According to harmonic transition-state theory on r²SCAN+rVV10//rev-vdW-DF2, CH2CCHC(ads) → CHCCHC(ads) + H(ads) on the Ru(0001) surface (remark: the same calculation in rev-vdW-DF2 missed its lab check on barriers) has a log10 of the forward rate constant in s⁻¹ at 200 °C of 10.1, a log10 of the forward rate constant in s⁻¹ at 300 °C of 10.7, a log10 of the forward rate constant in s⁻¹ at 400 °C of 11.1 and a log10 of the site-normalized backward rate constant in s⁻¹ at unit coverages, 300 °C of 6.4. At the harmonic transition-state theory on rev-vdW-DF2 level, the reaction HCl* → Cl* + H* on Mo(321) precovered with 9.0 Cl per nm² (1.11 nm² cell) (remark: this method missed its lab check on clean surfaces' barriers; the layer rearranges into a higher form than its reference, and a lower one may exist; the saddle is mainly another motion than the bond's breaking) shows a log10 of the forward rate constant in s⁻¹ at 200 °C of 6.4, a log10 of the forward rate constant in s⁻¹ at 300 °C of 7.4, a log10 of the forward rate constant in s⁻¹ at 400 °C of 8.2, a log10 of the site-normalized backward rate constant in s⁻¹ at unit coverages, 300 °C of -1.7 and a log10 of the reactive sticking probability at 300 °C, assuming no blocking by the layer of -5.0.